DFT results

Calculations on Ga2S3 (space group P63cm) with r2SCAN+rVV10, without spin-orbit coupling, over all directions yield a mean electron mass of 0.42 electron masses. With HSE06 with spin-orbit coupling where it matters, over all directions, we obtain for Mg3Ga2SnO8 (space group P2/m) (carriers: electrons) a mean electron mass of 0.32 electron masses. Calculations on Mg3Mn2(CN2)5 (space group C2/m) with r2SCAN+rVV10 yield a mean electron mass of 1.93 electron masses. With r2SCAN+rVV10, we obtain for rhombohedral LiZnSnSbO$_6$ (space group R3) a mean electron mass of 0.31 electron masses. With r2SCAN+rVV10, without spin-orbit coupling, over all directions, we obtain for LiGaSe2 (space group P41212) a mean electron mass of 0.38 electron masses. With r2SCAN+rVV10, we obtain for monoclinic Sc$_2$AlSb$_3$O$_{12}$ (space group P2$_1$/c) a mean electron mass of 0.45 electron masses. With r2SCAN+rVV10, we obtain for rhombohedral La$_6$XeO$_{12}$ (space group R-3) a mean electron mass of 1.76 electron masses. With r2SCAN, without spin-orbit coupling, over all directions, we obtain for hexagonal barium metasilicate (space group P6$_3$/mmc) a mean electron mass of 0.76 electron masses. Calculations on BiTiRuO6 (space group P312) with r2SCAN+rVV10 yield a mean electron mass of 2.71 electron masses. With HSE06 with spin-orbit coupling where it matters, over all directions, we obtain for monoclinic SiO(SO$_4$) (space group C2/c) a mean electron mass of 0.58 electron masses. With r2SCAN+rVV10, without spin-orbit coupling, over all directions, we obtain for monoclinic Mg$_2$ZnBeTe$_4$ (magnesium zinc beryllium telluride) (space group Pc) a mean electron mass of 0.57 electron masses. With HSE06 with spin-orbit coupling where it matters, over all directions, we obtain for Tl2GeO3 (space group Cmc21) a mean electron mass of 0.43 electron masses. With HSE06 with spin-orbit coupling where it matters, over all directions, we obtain for cubic Zn$_4$B$_6$O$_{13}$ (space group I-43m) a mean electron mass of 0.67 electron masses. With r2SCAN, over all directions, we obtain for cinnabar mercury telluride a mean electron mass of 0.32 electron masses. As measured, HgTe (phase not stated) has an electron mass of 0.03 m_e (bulk, approximate value). Calculations on rhombohedral BaSr$_2$(AsO$_4$)$_2$ (space group R-3m) with HSE06 with spin-orbit coupling where it matters, over all directions yield a mean electron mass of 0.41 electron masses. Calculations on monoclinic SnO(SeO$_4$) (space group C2/c) with r2SCAN+rVV10 yield a mean electron mass of 0.46 electron masses. With r²SCAN, we obtain for monoclinic gallium trichloride (space group P2$_1$/c) a mean electron mass of 0.72 electron masses. Calculations on tetragonal beryllium silicon nitride (space group P4$_1$2$_1$2) with r2SCAN, without spin-orbit coupling, over all directions yield a mean electron mass of 0.50 electron masses. With r2SCAN+rVV10, we obtain for trigonal CsTl$_3$Mo$_2$O$_8$ (cesium thallium molybdenum oxide) (space group P-3m1) a mean electron mass of 1.06 electron masses. Calculations on Ag2BeSiSe2S2 (space group Pc) with r2SCAN+rVV10, without spin-orbit coupling, over all directions yield a mean electron mass of 0.23 electron masses. Calculations on rhombohedral LuYCu$_2$O$_4$ (lutetium yttrium copper oxide) (space group R-3m) with r2SCAN, over all directions yield a mean electron mass of 0.75 electron masses. With HSE06 with spin-orbit coupling where it matters, over all directions, we obtain for triclinic Sc$_4$Sn$_3$O$_{12}$ (scandium tin oxide) (space group P-1) (carriers: electrons) a mean electron mass of 0.51 electron masses. Calculations on zinc-blende cadmium telluride (space group F-43m) with r2SCAN+rVV10, without spin-orbit coupling, over all directions yield a mean electron mass of 0.10 electron masses. Experiment gives it an electron mass of 0.1 m_e (298 K). With r2SCAN, without spin-orbit coupling, over all directions, we obtain for orthorhombic ZnBe$_2$S$_3$ (zinc beryllium sulfide) (space group Cmc2$_1$) a mean electron mass of 0.52 electron masses.